Computed values

Formula	System	Method	Remark	Result
amorphous gallium-zinc oxide (5:1 Ga:Zn)	O atom (bonded to 3 Ga; 3.93 Å from the defect) at an O vacancy holding two H (charge +2; as one H on metal and a hydroxyl; the missing O was bonded to 2 Ga and 2 Zn; nearest metals Ga at 1.8 Å, Zn at 2.2 Å, Ga at 2.3 Å, Zn at 2.5 Å and Ga at 3.2 Å)	LAK on r2SCAN geometries	such values missed their lab check; a learned potential made the glass	nuclear quadrupole coupling constant C_Q of ¹⁷O 4.05 MHz
amorphous InGaZnO_x (In/Ga/Zn molar ratio 3/1/2)	In atom (bonded to 5 O at 2.08 to 2.19 Å), pristine structure from quench run 1	LAK on r2SCAN geometries	such values missed their lab check, which had only other elements; a learned potential made the glass	¹¹⁵In nuclear quadrupole coupling constant (C_Q) 270 MHz
CF3COOH on clean Cu2O(111)	coverage 0.81 per nm², reacted: split into C2O2F3 (on Cu) and H (on O), 1 O-H bond opened	RPBE-D3//r2SCAN+rVV10	not checked against measurements; other products may be lower	reactive adsorption energy relative to the gas-phase molecule (negative = exothermic) -1.48 eV
α-gallium nitride	substitutional platinum impurity at the gallium site, charge 0, spin 3/2, about C3v symmetry, nucleus: Ga with 4 N at 1.93 to 1.95 Å, 3.21 Å from the atom with the most spin, mean of 6 alike	HSE06	the isotropic part lacks core polarization	smallest-magnitude principal value of the ⁶⁹Ga hyperfine tensor -3.68 MHz; ⁶⁹Ga A-tensor eigenvalue of intermediate magnitude -4.53 MHz; principal value of A(⁶⁹Ga) with the greatest magnitude -6.12 MHz
Si(111), with one CH3 on each top Si atom	recoil ejection of CH3 from the surface, kick along the outward normal to the group CH3 as a whole, which has 1 C-Si bond to the surface and whose C lies 0.40 Å below the highest atom, 1.15 nm² cell at 0 K, one trajectory after a recoil of 3.687 eV	r2SCAN molecular dynamics	-	Δr_max of the slab atoms as the ejected CH3 comes clear 0.27 Å
P42/nmc tetragonal ZrO2, Cd on 6.25% of cation sites, compensating O vacancies on 3.12% of O sites	zero external stress, random alloy modelled by one Zr30Cd2O62 SQS	r2SCAN+rVV10	-	cell volume per cation 33.65 Å3
vapor-phase elimination of atomic O from TaOF to give TaF	-	PBE0-D3(BJ)//ωB97X-D3(BJ)	not checked against measurements	bond strength (BDE, 0 K) 7.82 eV
Q³ α-cristobalite SiO2(101) surface (4.9 SiOH nm⁻²)	band of the bend of OH bonded to Si (mixed with the motion of the slab's own bonds; Si-O stretch of OH bonded to Si; 2 modes per cell) at the reacting site before the step O-H* + RuCp2 → O-Ru(C5H5)* + CpH, supercell cross-section 1.6 nm²	PBEsol	such values missed their lab check in r2SCAN+rVV10	harmonic vibrational frequency (intensity-weighted average) 991 1/cm